TASK on r2SCAN geometries run on InAs (space group F-43m) doped with 5.6×10²⁰ cm⁻³ Cd occupying 3.12% of the In sublattice, periodic array of neutral dopants, at the undoped r2SCAN+rVV10 lattice, no spin-orbit coupling (remark: not checked against measurements) finished: relative band velocity at E_F (doped/undoped, with the dopant-array band-folding correction) = 0.99, spectral weight of the unfolded band at the Fermi surface = 94 %, Cd contribution to the band at the Fermi level = 2.5 %, projected weight of the undoped band on the atom to be replaced, at the Fermi surface = 0.8 %
rev-vdW-DF2//r2SCAN+rVV10 run on bare Cu(111), bis(ethylcyclopentadienyl)ruthenium adsorbed on a full inhibitor layer of butanethiol (bound by BuSH → C4H9S* + ½ H2; 6.1 per nm²), less one molecule per cell,, 1.48 nm² cell (remark: not checked against measurements) finished: energy of molecular adsorption, with negative values meaning bound = -0.68 eV
r2SCAN+rVV10 run on a free-standing (11-20) film of 10 cation layers cut from wurtzite (P63mc) ZnO, with 1 H2O taken up on each face per 29 Å² cell (remark: not checked against measurements) finished: longitudinal surface stress along the 5.20 Å edge of the surface cell (negative if compressive) = 0.36 N/m, surface stress in the in-plane direction orthogonal to the 5.20 Å edge of the surface cell (positive values tensile) = 1.00 N/m, magnitude of the surface shear stress along the 5.20 Å cell edge = 0.00 N/m
DFT-PBEsol run on Si(110) slab with H atoms on the remaining surface sites, band of the Si-H stretch of SiH bonded to Ge and two Si (one mode per cell) at the reacting site after the step SiH2Cl2(g) → SiHCl2* + H* (at two bonded surface atoms (bare Ge and bare Ge)), 1.3 nm² cell (remark: not checked against measurements; the product may have lower forms) finished: absolute IR intensity A per cell (E-field perpendicular to the surface) = 0.3 km/mol
r2SCAN-D4/SMD//B3LYP-D4 run on Si-C bond breaking in the Si(OH)₃-CH₂SiH₃ model cluster for SiC or SiCO (etchant: H₃PO₄, solvent: water), 3 further explicit waters, etchant at 1 mol/L, dissociative path (remark: this method missed its lab check) finished: ΔG_RC relative to isolated reactants (T = 25 °C) = 16.5 kJ/mol, ΔG(IM1) vs. separated reactants (bond intact, 25 °C) = 127.8 kJ/mol, G(INT2) − G(separated reactants) at 25 °C (bond cleaved, no new bond in its place) = 103.5 kJ/mol, Gibbs energy of the third intermediate relative to the separated reactants (with the bond broken and nothing in its place, 25 °C) = 103.6 kJ/mol, TS4 Gibbs free energy w.r.t. reactants at infinite separation (Si–O bond making, 25 °C) = 116.4 kJ/mol, ΔG_PC relative to isolated reactants (T = 25 °C) = -68.7 kJ/mol
HSE06 on r2SCAN geometries (VASP) run on GaAs [F-43m, no. 216], C_As at the (111) extrinsic stacking fault, charge -1, relative to its site in the bulk on the polar fault's lower-energy side (remark: not checked against measurements; uncertain by about 0.005 eV from the potential step across the fault) finished: E_seg (cubic stacking, 1.2 Å from the fault midplane toward the cation face) = 0.021 eV, E_site (hexagonal stacking, 2.0 Å from the fault midplane toward the anion face) = 0.037 eV, site energy E_site in cubic (ABC) stacking at a distance of 5.3 Å from the central plane of the fault in the anion-face direction = 0.016 eV
r2SCAN ΔSCF run on amorphous InGaZnO4 of low density (5.24 g/cm³), O atom (neighbours Ga at 1.86 Å (which has 4 O), Zn at 1.94 Å (4 O), In at 2.21 Å (6 O)), defect-free, quenched sample 5 (remark: not checked against measurements; a learned potential made the glass) finished: O 1s core-level shift (CLS) from the mean O binding energy in the pristine film = -0.09 eV
rev-vdW-DF2 run on surface reaction Ru(acac)2(ads) → Ru(acac)(ads) + acac(ads) on Ru(10-15), acac: acetylacetonate (remark: this method puts whole depositions too far uphill) finished: reaction energy E_rxn, non-interacting separate adsorbates = -0.56 eV
r2SCAN+rVV10 run on (La, Sc) co-substituted perovskite CaTiO₃ (2 La on Ca sites and 2 Sc on Ti sites per 8 formula units), one quasi-random cell, stress-free, space group P1 (remark: not checked against measurements) finished: average bond length d_av of La = 2.526 Å, shortest La–ligand distance = 2.288 Å, effective coordination number of La = 7.9, maximum displacement of lanthanum atoms from their ideal sites = 0.18 Å, average bond length d_av of Ca = 2.475 Å, shortest Ca–ligand distance = 2.285 Å
r2SCAN+rVV10 run on polar orthorhombic (Pca21) HfO2 with Be on 3.12% of the cation sites and compensating vacancies on 1.56% of the O sites, (001) film at -2% biaxial strain, one quasi-random Hf31BeO63 cell, single domain, axis 1 the long one and 3 along the polarization as counted from fluorite (remark: not checked against measurements) finished: piezoelectric tensor component e33 = -1.08 C/m², piezoelectric tensor component e31 = -0.87 C/m², piezoelectric tensor component e32 = -1.51 C/m², piezoelectric tensor component e15 = 0.03 C/m², piezoelectric tensor component e24 = 0.74 C/m²
r2SCAN+rVV10 run on glassy Al₂O₃, reaction Al-O + HBr → Al-Br + H-O of one molecule with one Al-O bond, at one 1.77 Å bond picked for a low transition state, with the attacked Al bonded to 4 O, and the leaving O to 3 Al at angles of 91° and 138° to the bond (remark: a learned potential made the glass; other bonds change too; the molecule falls apart with no barrier; the attacked bond doesn't fully break) finished: ZPE(products) − ZPE(free reactant molecule) − ZPE(empty glass) = 0.16 eV
r2SCAN+rVV10//rev-vdW-DF2 run on Al(N(CH3)2)2(EtCp) adsorbed on Al/Co-terminated CoAl(110) (remark: the same calculation in rev-vdW-DF2 missed its lab check on binding energies; the slab's lower magnetic state isn't used) finished: ΔG_ads (harmonic approximation, 200 °C, 10 Pa) = -2.22 eV, ΔG_ads (harmonic approximation, 300 °C, 10 Pa) = -1.86 eV, ΔG_ads (harmonic approximation, 400 °C, 10 Pa) = -1.50 eV
hybrid DFT (HSE06) run on an O vacancy with added N near the interface of amorphous Al2O3 on amorphous InGa3Zn2O8, 0.4 Å into the amorphous Al2O3 from interface 2 (remark: one site in one model; includes a wider rearrangement of the stack; a lower structure may be missing; not checked against measurements) finished: nitrogen binding energy (positive when bound, relative to the free atom) for a charge-conserving reaction at q = +2 = 3.42 eV, E_bind of N (isolated-atom reference, positive = stable against loss of the atom), E_F at the amorphous InGa₃Zn₂O₈ CBM = 4.61 eV
rev-vdW-DF2 run on ZrI₄ [C2/c, no. 15] (remark: has imaginary modes; on a k-mesh that can miss the band edges) finished: calculated E_g = 1.69 eV
binary-encounter-Bethe (BEB) theory on Hartree-Fock orbitals with an ωB97M-V threshold run on gaseous 1-C4H8, name: 1-butene finished: peak electron-impact total ionization cross section (TICS) = 10.2 Å²
r2SCAN+rVV10 run on MoCl₅ on clean Cu₂O(111), coverage 0.81 per nm², intact (remark: not checked against measurements; partly dissociated, with a bond stretched by over 18%; the gap nearly closes, so it's sensitive to the cell and method; distant slab atoms move, so it may depend on the cell's size; the surface is metastable, as it has a lower form; at best metastable, as a reacted form is lower in r2SCAN+rVV10) finished: energy of adsorption, negative when adsorption is favorable = -4.77 eV
HSE06 ΔSCF on r2SCAN geometries run on wurtzite AlN, N–Ge complex (Nᵢ–Ge_Al), charge -2, atom: N with 1 Ge at 1.76 Å and 4 Al at 2.03 to 2.09 Å, part of the defect (remark: such values missed their lab check) finished: N 1s XPS chemical shift relative to the defect-free host = -2.41 eV
r2SCAN+rVV10 run on OSG network (SiCOH) of composition Si₂₇C₁₈O₄₅H₅₄ with 1.5 silicon atoms per CH3 group, reaction Si-CH3 + HBr → Si-Br + CH4 of one molecule with one Si-CH3 bond, at one 1.83 Å bond picked as typical, with the attacked Si bonded to 3 O and 1 C, and the leaving C to 3 H and 1 Si at angles of 109°, 110° and 113° to the bond (remark: the glass is a bond-switching model; other bonds change too) finished: ZPE correction to the TS energy (relative to the gas-phase molecule and the empty glass) = 0.07 eV
hybrid DFT (HSE06) run on ceria (CeO₂) [Fm-3m, no. 225], Ga incorporated on the Ce sublattice (GaCe) finished: distance between Ga and its nearest neighbor O in the -1 charge state = 1.95 Å, Ga off-site displacement, q = -1 = 0.00 Å
hybrid DFT (HSE06) run on alpha-quartz SiO₂ [P3₂21, no. 154], As incorporated on the O sublattice (AsO), net spin 0 μB at charge +1 and 1 μB at charge 0 (remark: the spin is unsure; a lower state was found; such values missed their lab check) finished: Franck–Condon shift d_FC in charge state +1, from the geometry of charge state 0 = 0.95 eV, Huang–Rhys factor in charge state +1, starting from the geometry of charge state 0 = 35, effective phonon energy ħΩ in charge state +1, along the +1/0 configuration coordinate = 19 meV, Franck–Condon shift d_FC in charge state 0, from the geometry of charge state +1 = 1.18 eV, Huang–Rhys factor in charge state 0, starting from the geometry of charge state +1 = 43, effective phonon energy ħΩ in charge state 0, along the +1/0 configuration coordinate = 21 meV
r2SCAN+rVV10 run on 4-atom iron nucleus on the surface of monolayer WSe₂, lowest form found, unreacted with the surface (remark: this method missed its lab check; rests on an intact structure that is metastable against reacting with the surface) finished: fragmentation energy into adsorbed clusters of 2 and 2 atoms = 2.72 eV
RPBE//rev-vdW-DF2 run on atomic Ir bound to the iodine-modified Ir(111) surface (3.9 I adatoms per nm²), 1.03 nm² cell (remark: the same calculation in rev-vdW-DF2 missed its lab check on clean surfaces) finished: formation energy with solid elemental Ir as reference = 1.33 eV, change in adsorption energy relative to the clean surface (positive = weaker binding) = -0.39 eV
r2SCAN ΔSCF on r2SCAN+rVV10 geometries run on amorphous Si₃N₄ (NH₂: 4.3 nm⁻², NH: 4.3 nm⁻²), C atom (bonded to 3 H and In; one of 3 alike) of intact adsorbed InMe3, coverage 0.86 per nm² (remark: not checked against measurements; one small patch, and a learned potential made the glass; the surface is metastable, as it has a lower form; at best metastable, as a reacted form is lower) finished: E_B(C 1s) − E_B(C 1s, C bonded to 3 H and In in gas-phase InMe3) = -2.00 eV, initial-state part of the C 1s shift (relative to C bonded to 3 H and In in gaseous InMe3) = -0.88 eV, final-state (screening) part of the C 1s shift (relative to C bonded to 3 H and In in gaseous InMe3) = -1.12 eV
RPBE//rev-vdW-DF2 run on the reaction WCl2* + H* → WCl* + HCl* on W(110) (remark: only an estimate, as no saddle converged) finished: activation energy relative to the separately adsorbed reactants = 2.44 eV